Computed values

Q: What does DFT-r2SCAN give for an O atom (neighbours Ga at 1.88 Å (which has 4 O), In at 2.07 Å (5 O), Ga at 2.14 Å (5 O), In at 2.42 Å (4 O); 3.25 Å from the defect) at an O vacancy (charge +1; the missing O was bonded to 1 In, 1 Ga and 1 Zn; nearest metals Zn at 1.9 Å, In at 2.1 Å, Ga at 2.1 Å, Ga at 3.1 Å and Zn at 3.7 Å) in low-density a-InGaZnO4 (ρ = 4.75 g/cm³) (remark: not checked against measurements; a learned potential made the glass; this form is never the stable one in HSE06)?
A: The isotropic ¹⁷O hyperfine constant a_iso is -40.2 MHz, the principal ¹⁷O HFCC (smallest in magnitude) is -32.5 MHz, the principal value of A(¹⁷O) with the second-largest magnitude is -32.7 MHz and the largest-magnitude ¹⁷O A-tensor principal component is -55.5 MHz.